DFT results

Ga4O8Sn [C2/m] / MACE-MPA-0 (machine-learned potential) (remark: without LO-TO splitting) / highest phonon wavenumber at q = 0 (without LO–TO splitting) 708 cm^-1
BeOsSi [I4mm] / DFT-r2SCAN (remark: without LO-TO splitting) / highest phonon wavenumber at q = 0 (without LO–TO splitting) 587 cm^-1
AlInPSb [R3m], lattice parameters set to InGaPSb values / DFT-r2SCAN (remark: without LO-TO splitting) / highest phonon wavenumber at q = 0 (without LO–TO splitting) 427 cm^-1
Ga3InP2Sb2 [Pm] / DFT-r2SCAN (remark: without LO-TO splitting) / highest phonon wavenumber at q = 0 (without LO–TO splitting) 333 cm^-1